Calculated properties

Q: What does HSE06-D3(BJ)//r2SCAN+rVV10 give for the reaction O-[C3H9Si]* + MoCl5 → O-MoCl4* + [C3H9Si]Cl at a full inhibitor layer of (dimethylamino)trimethylsilane (bound by SiMe3(NMe2) + H* → SiC3H9* + C2H7N; 2.5 per nm²), less one molecule per cell, on (101) surface of α-cristobalite SiO₂ with 4.9 single Si-OH groups per nm² (1.63 nm² surface unit cell) (remark: not checked against measurements; an unconfirmed saddle)?
A: The TS energy relative to separated reactants is 1.94 eV and the reaction barrier from the adsorbed state is 2.86 eV.

Q: What does r2SCAN+rVV10 give for the reaction [C2H5S]* + HfCl4 → Cl* + [C2H5S]HfCl3 at a full inhibitor layer of diethyl disulfide (bound by Et2S2 → 2 C2H5S*; 2.7 per nm²) on Cu (111), bare (1.48 nm² surface unit cell) (remark: not checked against measurements; from a constrained structure, not a true saddle; the products lie above the transition state; the top may be a constrained point on the way into the layer)?
A: The TS energy relative to separated reactants is -0.48 eV.

Task: estimate the r2SCAN+rVV10 result for the reaction Hf(NMe2)4 → C8H23HfN4* + H* (by C-H scission; Hf(NMe2)4 = tetrakis(dimethylamido)hafnium) at a full inhibitor layer of butylsilane (bound by SiH3(nBu) → SiC4H11* + ½ H2; 4.7 per nm²) on W (110), bare (1.48 nm² surface unit cell) (remark: not checked against measurements).
Answer: TS energy relative to separated reactants 2.03 eV, reaction barrier from the adsorbed state 2.65 eV and ΔE_TS, inhibited minus uninhibited surface, each at its best site 5.65 eV

Q: What does optB88-vdW//r2SCAN+rVV10 give for the reaction HfCl4 → HfCl3* + Cl* at a full inhibitor layer of butanoic acid (bound by nPrCOOH + OH* → C4H7O2* + H2O; 5.0 per nm²) on a-HfO₂ with a surface OH coverage of 6.7 per nm² (1.19 nm² surface unit cell) (remark: not checked against measurements; one patch of a glass that a learned potential made; the inhibitors move aside, over an unknown barrier; the top may be a constrained point on the way into the layer; the top of the way in, as none of the reaction's own was located)?
A: The TS energy relative to separated reactants is 0.92 eV and the ΔE_TS, inhibited minus uninhibited surface, each at its best site is 2.93 eV.

Task: estimate the optB88-vdW//r2SCAN+rVV10 result for the reaction C3H8N* + H2O → NMe3 + OH* at a full inhibitor layer of trimethylamine (bound by NMe3 → C3H8N* + ½ H2; 3.2 per nm²) on bare Ru(0001) (1.57 nm² cell) (remark: r2SCAN+rVV10 missed its lab check on layers' densities and losses).
Answer: TS energy relative to separated reactants 0.41 eV, ΔE, separated reactants → adsorbed products -0.49 eV, reaction energy between isolated reactants and isolated products 0.36 eV, reaction energy between isolated reactants and isolated products, surface annealed 0.10 eV and gaseous product desorption energy 0.86 eV

Q: What does rev-vdW-DF2//r2SCAN+rVV10 give for the reaction Mo(cht)(CO)3 → C10H7MoO3* + H* (by C-H scission, on the surface's metal atoms; Mo(cht)(CO)3 = tricarbonyl(cycloheptatriene)molybdenum) at a full inhibitor layer of bis(dimethylamino)dimethylsilane (bound by SiMe2(NMe2)2 → SiC4H12N* + C2H6N*; 1.1 per nm²), less one molecule per cell, on TiN(100) (clean surface) (1.78 nm² surface unit cell) (remark: not checked against measurements)?
A: The TS energy relative to separated reactants is -0.20 eV, the reaction barrier from the adsorbed state is 1.39 eV, the ΔE_TS, inhibited minus uninhibited surface, each at its best site is -0.04 eV and the ΔE, separated reactants → adsorbed products is -0.57 eV.